Simulation summary

Calculations on TiV4Mo (No. 65) with r2SCAN+SOC (remark: doubtful: it includes the strain energy of another functional's geometry) yield an energy of mixing from V5Mo and Ti5Mo in the Cmmm structure of 19.68 meV/atom.